LaIn2 [Cmmm] by PBEsol => crystallographic density Dx 7.531 g/cc, mean NN distance 3.051 angstrom, lattice parameter along the a axis 4.951 angstrom, lattice constant b 8.575 angstrom, cell length c 3.828 angstrom, average of the 14 shortest interatomic distances from the La site 3.496 angstrom
TaCoIrAl5 [P1] by r2SCAN => crystallographic density Dx 8.176 g/cc, mean NN distance 2.524 angstrom, lattice parameter along the a axis 5.332 angstrom, lattice constant b 8.047 angstrom, cell length c 8.283 angstrom
Y2S2Te [I4/mmm] by PBEsol => crystallographic density Dx 4.717 g/cc, mean NN distance 2.834 angstrom, lattice parameter along the a axis 4.399 angstrom, cell length c 13.44 angstrom, average of the 4 shortest interatomic distances from the Y site 2.628 angstrom
PbHfSe3 [Amm2] by r2SCAN => crystallographic density Dx 7.138 g/cc, mean NN distance 2.618 angstrom, lattice parameter along the a axis 5.203 angstrom, lattice constant b 7.316 angstrom, cell length c 7.610 angstrom, average of the 12 shortest interatomic distances from the Pb site 3.700 angstrom
TiHfSn2S8 [P2/m] by r2SCAN+D3(BJ) => crystallographic density Dx 4.525 g/cc, mean NN distance 2.491 angstrom, lattice parameter along the a axis 5.866 angstrom, lattice constant b 7.163 angstrom, cell length c 6.292 angstrom, angle β between the conventional lattice vectors a and c 91.29 °
P2AsSe2 [C2/m] by r2SCAN+D3(BJ) => crystallographic density Dx 4.500 g/cc, mean NN distance 2.293 angstrom, lattice parameter along the a axis 10.66 angstrom, lattice constant b 3.608 angstrom, cell length c 12.39 angstrom, angle β between the conventional lattice vectors a and c 114.1 °
Pb5Hg2Se2Te5 [R3m] by r2SCAN => crystallographic density Dx 8.351 g/cc, mean NN distance 3.064 angstrom, lattice parameter along the a axis 4.487 angstrom, cell length c 76.40 angstrom, average of the 6 shortest interatomic distances from the Hg site 3.076 angstrom
ordered SnSe0.5Te0.5 [P2_1/m] by rev-vdW-DF2 => crystallographic density Dx 6.134 g/cc, mean NN distance 2.915 angstrom, lattice parameter along the a axis 4.517 angstrom, lattice constant b 4.365 angstrom, cell length c 12.31 angstrom, angle β between the conventional lattice vectors a and c 98.02 °
Cd3Be5Se4Te4 [R3m] by r2SCAN => crystallographic density Dx 5.185 g/cc, mean NN distance 2.419 angstrom, lattice parameter along the a axis 4.047 angstrom, cell length c 81.87 angstrom, average of the 4 shortest interatomic distances from the Be site 2.418 angstrom
CdB2O4 [Cccm] by r2SCAN => crystallographic density Dx 4.973 g/cc, mean NN distance 1.609 angstrom, lattice parameter along the a axis 4.049 angstrom, lattice constant b 8.075 angstrom, cell length c 8.090 angstrom, average of the 8 shortest interatomic distances from the Cd site 2.438 angstrom
hcp gallium [P6_3/mmc] by r2SCAN => crystallographic density Dx 6.459 g/cc, mean NN distance 2.882 angstrom, lattice parameter along the a axis 2.882 angstrom, cell length c 4.986 angstrom, minimum distance from Ga to any other atom 2.882 angstrom; vs lab value: Ga (face-centred orthorhombic, Cmce): density 5.91 g/cm³ (293 K)
Zr3Ru3Si2Ge [P-6] by r2SCAN => crystallographic density Dx 8.109 g/cc, mean NN distance 2.579 angstrom